When N5 Ti4 Zr1 [No. 87] is calculated with WC, the electronic density of states near the Fermi level (within about 0.2 eV) is 0.424 states/eV per atom.

We ran DFT (PBE) on Nb3 P4 Ta1 [No. 65] and found that its electronic density of states near the Fermi level (within about 0.2 eV) is 0.736 states/eV per atom.

We ran DFT (PBE) on C2 Hf1 Nb1 [No. 123] ((100)-plane biaxial strain: -0.8%) and found that its electronic density of states near the Fermi level (within about 0.2 eV) is 0.300 states/eV per atom, its mean Fermi speed is 7.065 10⁵ m/s, its E(ε) − E(0) is 2.978 meV atom⁻¹ and its average of the two in-plane principal stresses (tension taken as positive) is -4.867 GPa.

We ran DFT-LDA on gamma-TiH [No. 131] and found that its electronic density of states near the Fermi level (within about 0.2 eV) is 0.595 states/eV per atom and its mean Fermi speed is 2.406 10⁵ m/s.

When Ag2 Ce1 P2 [No. 129] is calculated with revPBE (remark: doubtful), the electronic density of states near the Fermi level (within about 0.2 eV) is 1.657 states/eV per atom and the electron spin polarization in an energy window around E$_F$ is 83.05 %.

When Co2 Ge1 Pt2 Si3 [No. 6] is calculated with DFT (PBE), the electronic density of states near the Fermi level (within about 0.2 eV) is 0.248 states/eV per atom.

We ran DFT (PBEsol) on CoCuGe2 [Pmn21] and found that its electronic density of states near the Fermi level (within about 0.2 eV) is 0.396 states/eV per atom.

We ran r2SCAN+rVV10 on Ce3 In1 O1 [No. 221] and found that its electronic density of states near the Fermi level (within about 0.2 eV) is 1.393 states/eV per atom, its electron spin polarization in an energy window around E$_F$ is 54.47 % and its largest on-site spin moment is 0.965 Bohr magnetons.